Calculated properties

PBE0-D3(BJ)//ωB97X-D3(BJ) predicts that the gas-phase dissociative electron attachment e⁻ + IrMeF → IrMe⁻ + F (remark: not checked against measurements; a ground state's spin is unsure) has a 0 K thermochemical limit for the reaction of 2.96 eV. HSE06 predicts that BaCu2Ga in R-3m (r2SCAN structure) has a ρ₀λ product along a (constant mean free path approximation) of 10.7 ×10⁻¹⁶ Ω m², a product of bulk resistivity and electron mean free path for current along c, with constant mean free path of 48.1 ×10⁻¹⁶ Ω m² and a resistivity-mean free path product ρλ in the constant-λ approximation (from the orientationally averaged conductivity) of 14.4 ×10⁻¹⁶ Ω m². HSE06 gives oxygen vacancy (V_O) in low-density amorphous InGaZnO₄ (ρ = 4.75 g/cm³) (average over samples, Fermi energy at the conduction band bottom, with respect to ½O₂) (remark: a learned potential made the glass; not checked against measurements) a combined formation (lowest) and long-range migration energy, E_f + Eb, in the +2 charge state of 4.41 eV. rev-vdW-DF2 gives NH₂NH(ads) → NHNH(ads) + H(ads) on HfN(100) with mixed Hf/N termination (remark: the program warned about an electronic state) a stretched N-H bond length in the TS geometry (bond breaking) of 1.54 Å, a rigid-slab imaginary frequency at the first-order saddle point, given as a positive number of 1299 cm^-1, a Bader charge on the adsorbate in the transition state (net) of -0.99 e and a zero-point vibrational energy correction to the forward reaction barrier of -0.19 eV. ωB97M-V//ωB97X-D3(BJ) gives the gas-phase dissociation SiMeCl⁺ → SiCl + CH3⁺ (remark: not checked against measurements) a dissociation energy at 0 K of 4.37 eV. HSE06 ΔSCF gives a Si atom (bonded to 3 O at 1.64 to 1.68 Å and 1 N at 1.69 Å; bonded to the added N; at the interface) at an O vacancy with added N (charge -1; 0.9 Å into the amorphous InGaZnO4 from the interface) in a stack of a-SiO₂/a-InGaZnO₄ stack (remark: atoms' shifts narrowly missed their lab check; one small model of the interface; the frozen core made Si's shifts 12% too large in test molecules) a Si 2p core-level shift relative to the same atom in the defect-free structure of -1.03 eV. RPBE gives S on N's site in rock-salt TiN in Fm-3m (remark: not checked against measurements) a one third of the trace of the isotropic elastic dipole tensor, Tr(P)/3 (positive if the defect expands the lattice) of 19.1 eV. PBE0-D3(BJ)//ωB97X-D3(BJ) gives the gas-phase dissociation FeCp(CO) → Fe(CO) + Cp (remark: not checked against measurements; a ground state's spin is unsure) a D_0 of 3.93 eV. HSE06 gives a lithium atom occupying a copper lattice site (LiCu) in cuprite (Cu₂O) a sole stable charge state of 0.00 e. CCSD(T)//ωB97X-D3(BJ) gives the gas-phase dissociative ionization e⁻ + GaMe(OMe)2 → GaMe(OMe) + OCH3⁺ (rearranged) + 2 e⁻ (remark: not checked against measurements) a 0 K thermochemical limit for the reaction of 11.15 eV. harmonic transition-state theory on optB88-vdW//rev-vdW-DF2 gives the reaction SiClCH3* → CH3* + SiCl* on Si-terminated tetragonal MoSi2(112) (remark: the same calculation in rev-vdW-DF2 missed its lab check on barriers; the surface itself rearranges) a common logarithm of the rate constant of the back reaction in s⁻¹ per site, at 300 °C and unit coverages of 0.3. rev-vdW-DF2 on r2SCAN+rVV10 geometries gives one Ne atom in 7 at.% F-doped silica glass (SiOF) modeled as Si₃₆F₈O₆₈ (one amorphous cell, at the diffusion path's bottleneck, nearest atom 2.44 Å from its center in the gas-free matrix, minimum penetrant–matrix distance Ne–F 2.61 Å) (remark: not checked against measurements; the glass is a bond-switching model; the top is approximate, as no saddle converged) a bottleneck energy of the easiest permeation path through the glass, relative to the permeant in vacuum of 0.10 eV and an ETS − E_min for diffusion (TS: highest point of the easiest path through the glass, min: lowest-energy site) of 0.20 eV. HSE06 predicts that a lanthanum atom occupying a hafnium lattice site (LaHf) in ferroelectric orthorhombic HfO₂ (remark: less sure for a partly filled d or f shell; the carriers may be the host's own; a charge may not be stable; the host's gap may be too narrow; not checked against measurements) has a charge-state transition level (0/1+) referenced to the VBM of 0.43 eV and a charge-state transition level (0/1+) under the CBM of 5.64 eV. PBE0-D4//rev-vdW-DF2 gives solid Cu(C8H15N2)2 (C8H15N2 has SMILES CC[N-]C(C)=CC(C)=NC) (molecular solid crystallizing in P-1, primitive cell containing 4 formula units) (remark: the same calculation in rev-vdW-DF2 missed its lab check on differences between like compounds) a ΔE_sub (static, no vibrations) of 114.7 kJ mol⁻¹, a latent heat of sublimation at 298 K, estimated by subtracting 2RT from the static energy of 109.7 kJ mol⁻¹ and a D4 contribution to ΔE_sub (static) of 130.5 kJ mol⁻¹. vdW-DF2 predicts that TiBr4 adsorbed on bare NiAl(110) (coverage 1.08 per nm², intact) (remark: the same calculation in r2SCAN+rVV10 missed its lab check) has an adsorption energy, negative when adsorption is favourable of -0.68 eV. r2SCAN molecular dynamics predicts that the recoil ejection of Cl from the surface of HCl-modified H-Si(111) (originally one H on each top Si, 2.6 HCl/nm² added) (outermost Cl coordinated to 1 Si of the surface, one run after a 3.997 eV kick straight out along the normal, lateral cell area 1.15 nm², 0 K) has a ΔE_pot at 12.9 fs of 0.49 eV, a ΔE_pot at 23.67 fs of 1.02 eV, a ΔE_pot at 39.07 fs of 1.54 eV, a ΔE_pot at 65.47 fs of 2.25 eV, a ΔE_pot at 98.47 fs of 2.98 eV and a ΔE_pot at 212.87 fs of 3.20 eV.